At the DD-PBE0 on HSE06 geometries level, a Co dopant on a Hf site (Co(Hf)) in ordered Hf₀.₅Zr₀.₅O₂ (Pc, monoclinic) (polar orthorhombic phase, Hf and Zr in alternate (001) planes, charge -3, spin 1, about C1 symmetry, nucleus: Zr with 7 O at 1.97 to 2.29 Å, 3.15 Å from the atom with the most spin) (remark: hardly checked against measurements for such a metal; the isotropic part is numerically unsure by about 3 MHz; the isotropic part lacks core polarization) shows an isotropic component of the ⁹¹Zr hyperfine tensor of -1.93 MHz.
According to HSE06, a C dopant on an O site complexed with a Mg dopant on a Zr site (C(O)–Mg(Zr)) in baddeleyite (zirconium(IV) oxide) (charge +1, spin 1/2, on the O site with 3 Zr at a mean 2.09 Å, about C1 symmetry, nucleus: Zr with 7 O at 2.10 to 2.20 Å, 3.36 Å from the atom with the most spin) (remark: this charge is never the stable one; the isotropic part is numerically unsure by about 3 MHz; the isotropic part lacks core polarization) has an isotropic component of the ⁹¹Zr hyperfine tensor of -9.23 MHz.
According to HSE06, a La dopant on a Zr site complexed with a N dopant on an O site (La(Zr)–N(O)) in zircon-type ZrSiO₄ (charge 0, spin 1, about Cs symmetry, nucleus: Zr with 7 O at 2.05 to 2.30 Å and 1 N at 2.29 Å, 2.29 Å from the atom with the most spin) (remark: the ground state is unsure; the isotropic part is numerically unsure by about 3 MHz; the isotropic part lacks core polarization) has an isotropic component of the ⁹¹Zr hyperfine tensor of 9.95 MHz.